DFT results

With r2SCAN+D4, we obtain for LiCd₂Te₂F₁₃ in C2 a net magnetic moment μ of 0.00 Bohr magnetons per atom.
With r2SCAN+rVV10, we obtain for CaCrSb in P4/nmm a net magnetic moment μ of 0.00 Bohr magnetons per atom.
Calculations on Hf2I3Br3 in Pmmn with r2SCAN+D4 yield a net magnetic moment μ of 0.00 Bohr magnetons per atom.
With PBE, we obtain for sodium ferrate(V) (Na₃FeO₄) in P2₁ a net magnetic moment μ of 0.38 Bohr magnetons per atom.
Calculations on Cs3MoF6 in P-31c with PBE yield a net magnetic moment μ of 0.30 Bohr magnetons per atom.
Calculations on Sr₂Cu₃O₄Cl₂ in I4/mmm with PBE yield a net magnetic moment μ of 0.00 Bohr magnetons per atom.
With r2SCAN, we obtain for LiCu₃S₂ in P2₁ a net magnetic moment μ of 0.00 Bohr magnetons per atom.
With r2SCAN, we obtain for NaBa₂Cd₂Bi₄ in Cmce a net magnetic moment μ of 0.00 Bohr magnetons per atom.
With r2SCAN, we obtain for Mn2Th4As3N4 in I4/mmm a net magnetic moment μ of 0.00 Bohr magnetons per atom.
With HSE06, we obtain for Eu₂AlSiO₆ in P4/mmm a net magnetic moment μ of 1.30 Bohr magnetons per atom.
With r2SCAN, we obtain for Na3Rh4Si4 in I-43m a net magnetic moment μ of 0.00 Bohr magnetons per atom.
With r2SCAN+rVV10, we obtain for Fe(IO3)3 in P63 a net magnetic moment μ of 0.00 Bohr magnetons per atom.